Calculated properties

tetragonal K2MnCl4Br2 (101) surface (#139), 5.7 Å film / vdW-DF-C09 (remark: doubtful: it includes the strain energy of another functional's geometry) / surface energy 0.22 J/m2
tetragonal CdS (100) surface (#136), 10.6 Å film / HISS (remark: doubtful: it includes the strain energy of another functional's geometry) / surface energy 0.30 J/m2
monoclinic Pb4SnSe5 (100) surface (#12), 12.4 Å film / DFT (r2SCAN) / surface energy 0.36 J/m2
trigonal LaYCu2Si2 (11-20) surface (#164), 8.3 Å film / DFT (PBEsol) (remark: doubtful: the cells may differ in a second way, such as a distortion that only some of them made, so their differences needn't come from the stated change) / surface energy 1.56 J/m2
La2Rh2In (P4/mbm), (100) surface, 7.6 Å film / HSE12 (remark: doubtful: it includes the strain energy of another functional's geometry) / surface energy 0.92 J/m2
rhombohedral InAu2SbBi2 (11-20) surface (#160), 7.1 Å film / mBEEF (remark: doubtful: it includes the strain energy of another functional's geometry) / surface energy 0.42 J/m2
cubic Rh6Al2B (111) surface (#225), 13.5 Å film / MACE-MPA-0 (machine-learned potential) / surface energy 1.97 J/m2
orthorhombic AuSnBi2 (100) surface (#59), 5.9 Å film / PET-OMat-S (machine-learned potential) / surface energy 0.35 J/m2
hexagonal La6IrSn2 (10-10) surface (#189), 14.7 Å film / hybrid DFT (HSE06) (remark: doubtful: it includes the strain energy of another functional's geometry) / surface energy 0.75 J/m2
tetragonal Mg4GaSn5 (110) surface (#123), 9.4 Å film / r2SCAN+D3(BJ)-ATM / surface energy 0.55 J/m2
tetragonal BeAg2SnTe4 (100) surface (#121), 9.1 Å film / hybrid DFT (HSE06) (remark: doubtful: it includes the strain energy of another functional's geometry) / surface energy 0.43 J/m2
beta-ZrSi (Cmcm), (100) surface, 7.5 Å film / hybrid DFT (HSE06) (remark: doubtful: it includes the strain energy of another functional's geometry) / surface energy 2.51 J/m2
orthorhombic BaMg2O3 (100) surface (#71), 8.9 Å film / DFT (r2SCAN) / surface energy 1.38 J/m2
tetragonal GaSn2Sb (110) surface (#122), 9.0 Å film / MACE-MPA-0 (machine-learned potential) / surface energy 0.44 J/m2
cubic CoNiAs (110) surface (#216), 9.5 Å film / vdW-DF3-opt1 (remark: doubtful: it includes the strain energy of another functional's geometry) / surface energy 1.59 J/m2
hexagonal Sr6RhSb2 (10-10) surface (#189), 15.0 Å film / hybrid DFT (HSE06) (remark: doubtful: it includes the strain energy of another functional's geometry) / surface energy 0.37 J/m2
tetragonal FeIr2Ni (100) surface (#119), 7.3 Å film / DFT (PBEsol) / surface energy 2.92 J/m2
Sr2HgAsSb (Cmc21), (110) surface, 8.8 Å film / HSEsol (remark: doubtful: it includes the strain energy of another functional's geometry) / surface energy 0.76 J/m2
orthorhombic Ga3PAs2 (110) surface (#20), 15.9 Å film / DFT (PBEsol) / surface energy 1.05 J/m2
tetragonal LaRhPF (101) surface (#129), 10.7 Å film / DFT (PBEsol) / surface energy 1.15 J/m2
trigonal MgPb2SSe2 (11-20) surface (#156), 4.1 Å film / r2SCAN+rVV10+SOC (remark: doubtful: it includes the strain energy of another functional's geometry) / surface energy 0.31 J/m2
orthorhombic CaNiGa2 (001) surface (#63), 17.2 Å film / DFT-LDA (remark: doubtful: it includes the strain energy of another functional's geometry) / surface energy 1.37 J/m2
tetragonal YNbSi (100) surface (#139), 5.9 Å film / DFT (r2SCAN) / surface energy 1.88 J/m2
tetragonal Ni2CuAl (100) surface (#119), 7.1 Å film / DFT (PBEsol) / surface energy 2.24 J/m2
WFePt2 (I4/mmm), (100) surface, 3.8 Å film / vdW-DF-C09 (remark: doubtful: it includes the strain energy of another functional's geometry) / surface energy 3.10 J/m2
orthorhombic Cs2Se (010) surface (#43), 9.6 Å film / PET-OMAD-S (machine-learned potential) / surface energy 0.07 J/m2
orthorhombic BaZnO2 (010) surface (#33), 11.0 Å film / PBEsol+D3(BJ) (remark: doubtful: it includes the strain energy of another functional's geometry) / surface energy 0.98 J/m2
triclinic Au13Cu2 (100) surface (#2), 9.9 Å film / DFT (r2SCAN) / surface energy 1.07 J/m2
orthorhombic YAsO (100) surface (#44), 7.8 Å film / DFT (PBEsol) / surface energy 0.87 J/m2
monoclinic In3Al2P3Sb2 (010) surface (#8), 6.3 Å film / r2SCAN+rVV10+SOC (remark: doubtful: it includes the strain energy of another functional's geometry) / surface energy 0.78 J/m2
TaO (Pm-3m), (110) surface, 9.9 Å film / SevenNet-l3i5 (machine-learned potential) / surface energy 2.53 J/m2
cubic Cu3Sn (311) surface (#221), 10.3 Å film / DFT (PBEsol) / surface energy 1.19 J/m2